hexagonal NaBeN [P6$_{3}$/mmc, hexagonal] by LDA (remark: without LO-TO splitting) => highest zone-center phonon frequency 825 cm⁻¹